First-principles data

Calculations on Ca<sub>2</sub>MgRuO<sub>6</sub> (P2<sub>1</sub>/c) with DFT-HSE06 yield a theoretical band gap of 0.78 eV. With DFT-HSE06, we obtain for Ba<sub>3</sub>Mn<sub>2</sub>IrO<sub>9</sub> (R-3m) a theoretical band gap of 1.52 eV.